trigonal beryllium selenide [P-3m1, trigonal] by rev-vdW-DF2 → a 3.649 angstrom, c-axis lattice parameter 6.378 angstrom, theoretical density 3.973 g cm⁻³, avg. NN distance rNN 2.235 angstrom [measured: BeSe (sphalerite, F-43m): density 4.315 g/cm³]
monoclinic Pb2HgS2Cl2 [C2/m, monoclinic], (001) in-plane biaxial strain of +2% by HSE06 → a 14.53 angstrom, lattice parameter b 4.361 angstrom, c-axis lattice parameter 9.225 angstrom, theoretical density 5.354 g cm⁻³, avg. NN distance rNN 2.628 angstrom, minimum distance from Cl to its nearest neighbors 2.950 angstrom